According to HSE06, a defect pair of an O interstitial and an O interstitial in 4H-carborundum has a binding energy (positive if they attract) (Fermi level at mid-gap) of 1.14 eV, a binding energy (positive if they attract) (Fermi level at the conduction band's bottom) of 0.09 eV and a binding energy (positive if they attract) (between neutral defects) of 1.14 eV. At the r2SCAN+U level, SrNiC2O6 (R-3, #148) shows an energy above hull of 27 meV/atom and a density of 3.89 g/cm³. According to r2SCAN+rVV10, a random solid solution of AgIn0.35Al0.65Te2 (I-42d, #122) has a formation energy of -0.4 eV/atom. According to HSE06, a defect pair of a substitutional In impurity and a Fe interstitial in diamond cubic elemental silicon has a binding energy (positive if they attract) (Fermi level at the valence band's top) of 0.66 eV, a binding energy (positive if they attract) (Fermi level at mid-gap) of 0.63 eV, a binding energy (positive if they attract) (Fermi level at the conduction band's bottom) of 0.22 eV and a binding energy (positive if they attract) (between neutral defects) of 1.23 eV. At the HSE06 level, a defect pair of substitutional P on the Te site and a H interstitial in cubic zinc telluride shows a net spin moment (charge 0) of 0 μB and a net spin moment (charge -2) of 0 μB. According to r2SCAN, AlCrTaO6 (P42nm) has a net magnetic moment of 0.2 μB/atom. At the HSE06 level, the (0001) surface of W2SeS3 (P-6m2) (ending in S over W, S and Se, from the bulk band edges) shows an ionization energy of 5.4 eV. At the r2SCAN level, MoSr3O6(0 1 0) surface (P2_1/c, #14) (O-terminated, with O and SrO beneath) shows a filled surface states above valence top of 0.89 eV and a tensile surface stress averaged over directions of 0.4 N/m.